DFT results

1. HfSn₂PtSe₈ (space group P3m1, No. 156), Nb replacing Sn (Nb_Sn) (site 1 of 2), 1 out of 6: PET-OMat-S+D3(BJ) (machine-learned potential) energy of substitution -0.75 eV
2. MnGaGe (space group P4/nmm, No. 129), As replacing Ge (As_Ge), 1 out of 8: PET-OMat-S (machine-learned potential) energy of substitution 0.08 eV